Simulation summary

1. Mo3 Nb2 (I4/mmm): DFT (r2SCAN) (remark: metallic, and in good metals electrons carry most of the heat) electronic part of the thermal conductivity at 300 K derived from the electrical resistivity via the W–F law 140 W/m·K, K/μ 2.49, longitudinal wave speed c_L 6.13 km s⁻¹, shear-wave speed c_s 3.14 km s⁻¹, average sound velocity 3.51 km s⁻¹, θ_Debye 411 K, κ_ph,min 1.1 W/m·K [experiment: Nb0.4Mo0.6 (alloy, bcc, Im-3m): Debye temperature 429.4 K (calorimetric)]
2. Cl18 K2 Nb6 Y1 (R3̄): DFT (r2SCAN) heat of formation -1.81 eV/atom
3. Sr8Mn2PtN8 (C2/m): DFT (r2SCAN) average Bader volume per Sr atom 18.7 Å3, average Bader volume per Mn atom 14.8 Å3, average Bader volume per Pt atom 35.9 Å3, average Bader volume per N atom 17.9 Å3
4. YPd8Au2 (C2/m): DFT (r2SCAN) C11 238 GPa, C12 138 GPa, C13 101 GPa, C22 195 GPa, C23 139 GPa, C33 237 GPa
5. V2MoMn (Fm-3m): DFT (r2SCAN) n(V 3d) per atom summed over filled states 3.9, band center ε_3d − E_F of occupied V states -1.72 eV, n(Mo 4d) per atom summed over filled states 5.6, band center ε_4d − E_F of occupied Mo states -2.13 eV, n(Mn 3d) per atom summed over filled states 5.7, band center ε_3d − E_F of occupied Mn states -2.27 eV
6. In3 Sc3 Se8 Ti1 (R3̄m): r2SCAN+rVV10 n(Se 4p) per atom summed over filled states 4.7, band center ε_4p − E_F of occupied Se states -3.51 eV
7. Ca8 Rh2 Sr1 (C2/m): DFT (r2SCAN) unscreened plasma energy of the conduction electrons 2.65 eV, unscreened plasma energy (minimum over polarisation directions) 2.29 eV, energy of the lowest plasmon mode 9.03 eV, −ε′/ε″ (633 nm) 0.77, absorptance averaged over the solar spectrum in the opaque limit 37 %, VLT (10 nm film) 51 %
8. La3 Pt3 Si7 (Amm2): DFT (r2SCAN) ε′(633 nm) 1.3, absorptive part ε_2 of the complex permittivity for 633 nm light 20